Crystal & Case & Functional & Remark & Result \\
\hline
reaction Ir(MeCp)(cod)* → Ir(cyclo[CCH2CH2CHCHCH2CH2CH])(MeCp)* + H* on Ir(211) precovered with 7.7 O per nm² & 1.82 nm² cell, cod: 1,5-cyclooctadiene & harmonic transition-state theory on optB88-vdW//rev-vdW-DF2 & the same calculation in rev-vdW-DF2 missed its lab check on clean surfaces' barriers; an adsorbed state may be short-lived; may be too fast, as any rise to the separated fragments isn't counted & log10 k$_{f}$(200 °C) in s⁻¹ -15.3; log10 k$_{f}$(300 °C) in s⁻¹ -11.0; log10 k$_{f}$(400 °C) in s⁻¹ -8.0 \\
the reaction CH3OH* → CH3* + OH* on Ru(10-15) precovered with 1.8 (EtCp) per nm² & 1.69 nm² cell & harmonic transition-state theory on r2SCAN+rVV10//rev-vdW-DF2 & the same calculation in rev-vdW-DF2 missed its lab check on clean surfaces' barriers; only an estimate, as no saddle converged & log10 k$_{f}$(200 °C) in s⁻¹ 8.2; log10 k$_{f}$(300 °C) in s⁻¹ 9.0; log10 k$_{f}$(400 °C) in s⁻¹ 9.6; log10(k$_{rev}$/s⁻¹) at 300 °C, per site at unit coverages -5.4 \\